r²SCAN-D4//ωB97X-D3(BJ) gives the gas-phase dissociative electron attachment e⁻ + Hmmp → CH3OCH2C(CH3)OH + CH3⁻ (parent molecule: 1-methoxy-2-methyl-2-propanol) (remark: not checked against measurements) an E<sub>th</sub> (thermochemical, 0 K) of 3.33 eV.

rev-vdW-DF2 on r²SCAN+rVV10 geometries predicts that the reaction Si-O + HF → Si-F + H-O of one molecule with one Si-O bond in Si<sub>27</sub>C<sub>18</sub>O<sub>45</sub>H<sub>54</sub> model of organosilicate glass (SiCOH) with a methyl-to-silicon ratio of 2:3 (single typical site: bond length 1.63 Å, Si under attack with 3 O and 1 C neighbors, departing O with 2 Si neighbors and a bond angle of 145°) (remark: the same calculation in r2SCAN+rVV10 missed its lab check on reaction energies; the glass is a bond-switching model) has an energy of the product minus that of the free molecule plus the empty glass of -0.30 eV.

GGA-PBEsol gives F migration by the interstitial mechanism in rutile SnO2 (space group P42/mnm) (path: the lowest for long-range travel along one line, charge -1) (remark: not checked against measurements) a lowest principal value of the elastic dipole difference, saddle point minus orientation-averaged ground state (positive = expansive) of -2.3 eV, a middle principal value of the elastic dipole difference between the transition state and the orientational average of the ground state, positive for expansion of 1.0 eV and a largest principal value of the saddle-point elastic dipole tensor relative to the orientationally averaged ground-state dipole tensor (positive for lattice expansion) of 3.8 eV.

transition-state theory on r²SCAN+rVV10 gives the reaction [C6H13S]* + Mo(CO)6 → [C6H13S]Mo(CO)5* + CO at a full inhibitor layer of hexanethiol (bound by HexSH + OH* → C6H13S* + H2O; 4.5 per nm²), less one molecule per cell, on a-Al<sub>2</sub>O<sub>3</sub> with an OH site density of 7.2 sites/nm² (10 Pa gas pressure, 1.11 nm² cell) (remark: not checked against measurements; one patch of a glass that a learned potential made; the slab has a lower form; with estimated vibrations) a log10 of the site-normalized net reaction rate in s⁻¹ at 150 °C, with competing channels neglected of -23.5, a log10 of the site-normalized net reaction rate in s⁻¹ at 250 °C, with competing channels neglected of -19.1 and a log10 of the site-normalized net reaction rate in s⁻¹ at 350 °C, with competing channels neglected of -16.1.

B2GP-PLYP-D3(BJ)//ωB97X-D3(BJ) predicts that the gas-phase dissociative ionization e⁻ + BMe(OH) → B(OH) + CH3⁺ + 2 e⁻ (remark: not checked against measurements) has an E<sub>th</sub> (thermochemical, 0 K) of 12.17 eV.

RPBE//rev-vdW-DF2 gives the surface reaction AlH(CH<sub>3</sub>)<sub>2</sub>Br(a) → AlH(CH<sub>3</sub>)Br(a) + CH<sub>3</sub>(a) over Al-terminated TiAl(110) (γ phase) (remark: a bond is so stretched that an adsorbate may be little more than its pieces; further bonds break past the saddle) an E<sub>a</sub> from the adsorbed reactant of 0.30 eV.

r²SCAN with spin–orbit coupling + Boltzmann transport gives Al5W (space group P6322) (remark: the same calculation in r2SCAN missed its lab check) an electron mean free path in the a direction at 295 K, as the ρλ product over the electron-phonon resistivity of 23.6 nm, an EMFP at 295 K, ∥ c (ρλ product / phonon-limited resistivity) of 20.8 nm, a λ<sub>e</sub> along a (current-weighted, T = 295 K) of 24.2 nm and a c-axis electron mean free path at 295 K (current-weighted average) of 23.3 nm.

a collision-limit estimate on ωB97M-V//PBE0-D3(BJ) with Lindemann falloff predicts that the gas-phase reaction CH2CCHCCH → CHCCHCCH + H (remark: not checked against measurements) has an upper-limit log10 k (k in s⁻¹) at 300 °C with 100 Pa of N<sub>2</sub> as bath gas of -16.0.